Simulation summary

crystal & space group & case & functional & remark & result & measured \\
\hline
hafnium palladium arsenide HfPdAs & P$\bar{6}$2m, hexagonal & (10$\bar{1}$0)-oriented surface, 11.5 Å thick film & rev-vdW-DF2 & - & E$_{vac}$ − E$_{F}$ 4.0 eV & - \\
lanthanum rhodium phosphide LaRh$_{2}$P$_{2}$ & Fmmm, orthorhombic & $\mathrm{Te_{P}}$ defect (4-fold site), substitution level 1/12 & HISS & - & N(E) within ~0.4 eV of E$_{F}$ 0.292 states/eV per atom & - \\
titanium tin nitride Ti$_{3}$Sn$_{2}$N$_{5}$ & C2/m, monoclinic & (100)-oriented surface, 15.0 Å thick film & PBEsol & - & E$_{vac}$ − E$_{F}$ 3.9 eV & - \\
Sb$_{4}$Te$_{3}$ & R$\bar{3}$m, rhombohedral & $\mathrm{Zr_{Sb}}$ defect (6-fold site), substitution level 1/16 & mBEEF & doubtful: it includes the strain energy of another functional's geometry & substitution energy E$_{sub}$ -1.7 eV & - \\
tin zinc oxide Sn$_{2}$ZnO$_{3}$ & Pmn2$_{1}$, orthorhombic & $\mathrm{V_{O}}^{0}$ defect (next to 1 Sn and 2 Zn), 24-atom supercell, elemental reference states & MACE-MPA-0 (machine-learned potential) & doubtful: it includes the strain energy of another functional's geometry & formation enthalpy 3.4 eV & - \\
Zr5AlSn3 & P63/mcm & - & PBEsol & - & N(E) within ~0.4 eV of E$_{F}$ 0.650 states/eV per atom & - \\
yttrium aluminum telluride Y$_{6}$AlTe$_{2}$ & P$\bar{6}$2m, hexagonal & - & PET-OMat-S (machine-learned potential) & - & bulk modulus K 55 GPa & - \\
K2PbHgCl6 & R3 & Ba substituting for K (site 2 of 2), 1 in 6 & r2SCAN & - & substitution energy E$_{sub}$ -2.0 eV & - \\
Cr-Ir-Ni compound CrIrNi & P2$_{1}$/m, monoclinic & (010)-oriented surface, 6.2 Å thick film & TM & - & E$_{vac}$ − E$_{F}$ 5.3 eV & - \\
cadmium tin oxide CdSnO$_{3}$ & R3c, rhombohedral & $\mathrm{F_{i}}^{0}$ defect, simulation box of 40 atoms & PBEsol & - & total magnetic moment per cell 1 μ_B; largest on-site spin moment 0.226 μ_B & - \\
Ir-Ni-Pd compound IrNi$_{3}$Pd$_{2}$ & Amm2, orthorhombic & - & r2SCAN & - & N(E) within ~0.4 eV of E$_{F}$ 1.115 states/eV per atom; DOS spin polarization near E$_{F}$ -48.84 %; largest on-site spin moment 1.010 μ_B; mixing enthalpy with respect to Amm2 IrNi$_{5}$ and Amm2 IrPd$_{5}$ 48.51 meV atom⁻¹ & - \\
lithium aluminum sulfide Li$_{5}$AlS$_{4}$ & P2$_{1}$/m, monoclinic & $\mathrm{V_{S}}^{0}$ defect (site 2 of 3), 40-atom supercell, elemental reference states & r2SCAN+rVV10 & - & formation enthalpy 4.3 eV & - \\
potassium bismuth oxide K$_{3}$BiO$_{4}$ & P$\bar{1}$, triclinic & (100)-oriented surface, 12.1 Å thick film & r2SCAN & doubtful: it includes the strain energy of another functional's geometry & surface energy σ 0.4 J m-2 & - \\
H$_{6}$Cd$_{2}$SeSBr$_{6}$ & P1, triclinic & - & r2SCAN+D3(BJ) & doubtful & hole effective mass m$_{h}$* harmonically averaged over directions 1.105 mₑ & - \\
strontium tungsten oxide SrWO$_{4}$ & Cmc2$_{1}$, orthorhombic & (110)-oriented surface, 3.7 Å thick film & HSE06 & - & VBM depth below vacuum 7.5 eV & - \\
Nb-W-Mo-Co compound NbWMoCo$_{5}$ & Amm2, orthorhombic & $\mathrm{V_{Co}}^{0}$ defect (site 1 of 3), simulation box of 32 atoms & PBEsol & - & N(E) within ~0.4 eV of E$_{F}$ 1.076 states/eV per atom; total magnetic moment per cell 0.000 μ_B; largest on-site spin moment 0.000 μ_B & - \\
Ru3Ni & P-6m2 & (11-20) surface, 8.0 Å film & HSE06 & - & N(E) within ~0.2 eV of E$_{F}$ 0.787 states/eV per atom & - \\
Zr4RhGa & I422 & neutral Rh-on-Zr antisite, 24-atom cell & r2SCAN+D3(BJ) & - & N(E) within ~0.4 eV of E$_{F}$ 0.951 states/eV per atom & - \\
Ba$_{2}$HgAsBi & Cmc2$_{1}$, orthorhombic & (100)-oriented surface, 9.6 Å thick film & HSE06 & - & VBM depth below vacuum 3.5 eV & - \\
calcium copper zinc phosphide Ca$_{3}$Cu$_{2}$Zn$_{2}$P$_{4}$ & P$\bar{3}$m1, trigonal & $\mathrm{Zn_{Ca}}^{0}$ defect (next to 6 Cu and 6 P), 33-atom supercell, elemental reference states & vdW-DF3-opt2 & doubtful: it includes the strain energy of another functional's geometry & formation enthalpy 3.5 eV & - \\
Zr-Zn-In compound Zr$_{3}$Zn$_{4}$In$_{2}$ & C2/m, monoclinic & (001)-oriented surface, 14.7 Å thick film & MACE-MPA-0 (machine-learned potential) & - & surface energy σ 1.1 J m-2 & - \\
PdAgO2 & C2/m & - & MS0 & - & calculated direct gap E$_{g}$,dir 0.935 eV & - \\
Cs-Mg-Bi compound CsMgBi & P4/nmm, tetragonal & (100)-oriented surface, 10.0 Å thick film & TM & - & EA 2.4 eV & - \\
francium lutetium sulfide FrLuS$_{2}$ & - & thin (11$\bar{2}$0)-oriented layer, ca. 8 Å thick, in the ordered crystal's own setting, outermost Fr sites occupied by Cs & HSE06 & - & calculated band gap 3.3 eV & - \\
molybdenum gallium oxide MoGaO$_{4}$ & I4$_{1}$md, tetragonal & $\mathrm{Ga_{Mo}}^{0}$ defect, simulation box of 36 atoms & PBEsol & doubtful: the moment doesn't fit the electron count, so bands are partly filled on this k-mesh & N(E) within ~0.4 eV of E$_{F}$ 0.312 states/eV per atom; DOS spin polarization near E$_{F}$ 19.38 %; total magnetic moment per cell 1.552 μ_B; largest on-site spin moment 0.355 μ_B & - \\
La-Y-Ni compound LaY$_{3}$Ni$_{8}$ & Cm, monoclinic & - & PBEsol & - & N(E) within ~0.4 eV of E$_{F}$ 0.653 states/eV per atom & - \\
BaRu2Ge2 & Fddd & - & GAM & - & calculated band gap 0.0 eV & - \\
Ca-Mg compound Ca$_{4}$Mg & Cc, monoclinic & $\mathrm{N_{i}}^{0}$ defect, simulation box of 30 atoms & r2SCAN+D3(BJ) & - & N(E) within ~0.4 eV of E$_{F}$ 0.954 states/eV per atom & - \\
Ni2AuIn2 & P4/mbm & Zn substituting for In, 1 in 12 & HSE06 & - & N(E) within ~0.4 eV of E$_{F}$ 0.357 states/eV per atom & - \\
Mg-Ni-In compound MgNiIn & Pnma, orthorhombic & (010)-oriented surface, 8.6 Å thick film & HSE06 & - & N(E) within ~0.2 eV of E$_{F}$ 0.401 states/eV per atom & - \\
NaBa2Ta3O9 & P-3m1 & neutral O vacancy (5-fold site), 30-atom cell & HSE06 & - & N(E) within ~0.4 eV of E$_{F}$ 0.220 states/eV per atom & - \\
silver zinc tin sulfide Ag$_{2}$ZnSnS$_{4}$ & I$\bar{4}$2m, tetragonal & - & PBEsol & - & a-axis length 5.477 Å; c lattice constant 11.87 Å & a = 5.786, c = 10.829 Å (pirquitasite, stannite type) \\